compound, system, method, F-Al distance (shorter additional bond between the two reactants) [Å], F-Al Mayer bond order (shorter additional bond between the two reactants), F-Al distance (longer additional bond between the two reactants) [Å], F-Al Mayer bond order (longer additional bond between the two reactants), total Hirshfeld charge on the first reactant's atoms [e], net spin population on the first reactant's atoms
product-side complex on the gas-phase ligand-exchange pathway from RuF5 + Al(C2H5)3 to Ru(C2H5)F4 + Al(C2H5)2F, quartet, ωB97X-V, 1.81, 0.60, 1.85, 0.55, -0.52, 2.06